| Formula | Symmetry | System | Functional | Result |
|---|---|---|---|---|
| wurtzite-stannite MnCu2SiSe4 | - | (110) facet, terminated by MnSe over CuSe | r2SCAN | displacement of surface selenium atoms away from the middle of the slab 0.07 Å; displacement of surface manganese atoms away from the middle of the slab -1.15 Å |
| Mg2GeO4 | Pnma | (100) surface, ending in Mg over 2 O | r2SCAN | displacement of surface magnesium atoms away from the middle of the slab -0.39 Å |